First-principles data

## IrGe2 in C2/m
DFT (r2SCAN) results
bulk modulus: 162 GPa

## B11 ZrAg in P4/nmm
DFT (r2SCAN) results
bulk modulus: 115 GPa

## Mg2Ga5 in I4/mmm
DFT (r2SCAN) results
bulk modulus: 63 GPa

## SrCoIn5 in P4/mmm
DFT (r2SCAN) results
bulk modulus: 52 GPa

## Pb$_4$P$_6$N$_{12}$S in I-43m
DFT (r2SCAN) results
bulk modulus: 155 GPa

## Y$_3$CoIn in P-1
DFT (r2SCAN) results
bulk modulus: 54 GPa

## Ca$_2$RhIn$_3$ in P6$_3$/mmc
DFT (r2SCAN) results
bulk modulus: 66 GPa

## NbIrSe$_4$ in Pmn2$_1$
r2SCAN+rVV10 results
bulk modulus: 45 GPa

## Ba$_2$Ga$_3$Al$_5$ in P-4m2
DFT (r2SCAN) results
bulk modulus: 55 GPa

## KHg(SCN)$_3$ in P2$_1$/m
DFT (r2SCAN) results
bulk modulus: 13 GPa

## C$_8$H$_5$F$_3$N$_2$ in P3$_2$
r2SCAN+rVV10 results
bulk modulus: 11 GPa

## AgNiTe in F-43m
DFT (r2SCAN) results
bulk modulus: 95 GPa

## Mg2NiPdAs2 in Ibam
DFT (r2SCAN) results
bulk modulus: 94 GPa

## Cr$_2$ZnC in P6$_3$/mmc
DFT (r2SCAN) results
bulk modulus: 150 GPa

## CaAu$_2$Zn$_6$ in P4/mmm
DFT (r2SCAN) results
bulk modulus: 84 GPa

## Pd$_5$Pt in Cmmm
DFT (r2SCAN) results
bulk modulus: 196 GPa

## Tm$_2$Mo$_3$Si$_4$ in P2$_1$/c
DFT (r2SCAN) results
bulk modulus: 171 GPa

## ScHf$_3$Ru$_4$ in Pmmm
DFT (r2SCAN) results
bulk modulus: 197 GPa

## Zn$_2$(O$_2$)F$_4$ in C2/m
r2SCAN+rVV10 results
bulk modulus: 22 GPa

## MgPd$_4$Bi in C2/m
DFT (r2SCAN) results
bulk modulus: 125 GPa

## warwickite-type MgFeO(BO$_3$)
r2SCAN+U results
bulk modulus: 156 GPa

## CsSi2BO6 in I41/acd
DFT (r2SCAN) results
bulk modulus: 94 GPa

## ZrMoCr in Imma
DFT (r2SCAN) results
bulk modulus: 148 GPa

## LaYO$_2$Te in I4mm
DFT (r2SCAN) results
bulk modulus: 78 GPa